Calculated properties

formula; symmetry; case; functional; remark; result
orthorhombic antimony(III) selenide; -; arsenic dopant on a selenium site, Wyckoff position 4c, coordinated by 5 Sb at an average distance of 3.00 Å; r2SCAN+rVV10 with HSE06 band edges; "an unsure finite-size correction; this method missed its lab check"; "(-/5+) charge transition level above the VBM 0.42 eV; (-/5+) charge transition level below the CBM 0.99 eV"
rock-salt PbSe; Fm-3m; Sb on Se's site; HSE06; "spin-orbit coupling matters here, and is left out; may be too deep; this method missed its lab check"; "(-/0) charge transition level above the VBM 0.03 eV; (-/0) charge transition level below the CBM 0.69 eV"
zinc blende gallium monoarsenide; -; tellurium–vacancy complex (Te_{As}–V_{As}), spin magnetic moments of 1 and 0 μB in charge states +1 and 0, respectively; HSE06; one charge is never the lowest (negative U); "(0/+) charge transition level above the VBM 0.36 eV; (0/+) charge transition level below the CBM 0.99 eV"
β-Ga2O3; C2/m; Be on Ga's site next to C on O's site, in its lowest form at each charge; HSE06; "the pair may not be bound; not checked against measurements"; "(-/+) charge transition level above the VBM 3.19 eV; dε(+1/-1)/dP, referenced to the VBM -16 meV/GPa; d[EC − ε(+1/-1)]/dP 62 meV/GPa"
hafnium zirconate (HfZrO4); Pc, No. 7; aluminum dopant on a hafnium site, spin magnetic moments of 2 and 1 μB in charge states +1 and 0, respectively; r2SCAN; "the same atoms are lower as another defect; one charge would lose its carrier to a band; the host itself traps this carrier about as well; this method missed its lab check"; "(0/+) charge transition level above the VBM -0.17 eV; (0/+) charge transition level below the CBM 4.64 eV"
cubic strontium titanium oxide; -; rhodium dopant on a titanium site; HSE06; "less sure for a partly filled d or f shell; the host's gap is unsure"; "(+/2+) charge transition level above the VBM 0.55 eV; (+/2+) charge transition level below the CBM 2.79 eV; (0/+) charge transition level above the VBM 0.94 eV; (0/+) charge transition level below the CBM 2.39 eV; (-/0) charge transition level above the VBM 1.19 eV; (-/0) charge transition level below the CBM 2.14 eV"
theta-aluminium oxide; C2/m, No. 12; gallium–silicon complex (Ga_{Al}–Si_{Al}), global-minimum configuration found for each charge state; DD-r2SCAN; not checked against measurements; "(-/+) charge transition level above the VBM 7.20 eV; dε(+1/-1)/dP, referenced to the VBM 17 meV/GPa; d[EC − ε(+1/-1)]/dP 28 meV/GPa"
monoclinic Al7 Ga1 N8; Cm, No. 8; vanadium dopant on an aluminum site, chemically ordered alloy, 4b site, 4 N neighbors, mean bond length 1.89 Å; r2SCAN with HSE06 band edges; "less sure for a partly filled d or f shell; the host's gap may be too narrow; this method missed its lab check"; "(+/2+) charge transition level above the VBM 1.70 eV; (+/2+) charge transition level below the CBM 3.53 eV; (0/+) charge transition level above the VBM 2.56 eV; (0/+) charge transition level below the CBM 2.66 eV; (-/0) charge transition level above the VBM 4.78 eV; (-/0) charge transition level below the CBM 0.45 eV"
triclinic Ge4 S3 Se1; P-1, No. 2; silicon in an interstitial position, alloy with an ordered atomic arrangement; r2SCAN+rVV10 with HSE06 band edges; "a charge may not be stable; a lower state may be missing"; "(2+/4+) charge transition level above the VBM 0.13 eV; (2+/4+) charge transition level below the CBM 1.49 eV"
Re on Mo's site in free-standing monolayer MoSSe (Janus 2H); -; -; dielectric-dependent range-separated hybrid r2SCAN; "a charge is only barely stable; such values missed their lab check"; "(-/0) charge transition level above the VBM 2.48 eV; (-/0) charge transition level below the CBM 0.11 eV; defect level ε(0/-1) with respect to the vacuum level -3.85 eV"
monoclinic hafnium dioxide; -; silicon–tungsten complex (Si_{Hf}–W_{Hf}), net magnetization 2 μB (q = -2), 1 μB (q = -3), metastable geometry for q = -2; DD-r2SCAN; the pair isn't bound at some charges; "(3-/2-) charge transition level above the VBM 5.95 eV; (3-/2-) charge transition level below the CBM 0.63 eV"
rutile magnesium difluoride; -; selenium dopant on a fluorine site; G0W0@r2SCAN + r2SCAN relaxation energies; "the host's gap may be too narrow; not converged with the cell's size; not checked against measurements"; (-/0) charge transition level above the VBM 7.82 eV
monoclinic ZrO2; P21/c; N on O's site, on the O site with 3 Zr neighbours at a mean 2.09 Å, net spin 0 μB at charge +5 and 1 μB at charge +4; DD-r2SCAN; it has rearranged away from the named sites; "(4+/5+) charge transition level above the VBM 1.03 eV; (4+/5+) charge transition level below the CBM 4.98 eV"
4H-carborundum; -; magnesium–silicon complex (Mg_{Si}–Si_{C}), quasi-cubic (k) C and Si sites, total magnetic moment 2 μ_B for q = +2 and 1 μ_B for q = +1, metastable configuration for q = +1; r2SCAN; "one charge is never the lowest (negative U); it has rearranged away from the named sites; this method missed its lab check"; "(+/2+) charge transition level above the VBM 1.65 eV; (+/2+) charge transition level below the CBM 0.96 eV"
B4C; Cm; Cl on C's site, on the 2a site with 4 B neighbours at a mean 1.56 Å; DD-RSH-CAM; -; "(2+/3+) charge transition level above the VBM 1.91 eV; (2+/3+) charge transition level below the CBM 2.11 eV"
2H-MoSe2; P63/mmc; Co on Mo's site; HSE06; "less sure for a partly filled d or f shell; this method missed its lab check"; "(-/0) charge transition level above the VBM 0.55 eV; (-/0) charge transition level below the CBM 0.86 eV; (2-/-) charge transition level above the VBM 0.95 eV; (2-/-) charge transition level below the CBM 0.46 eV"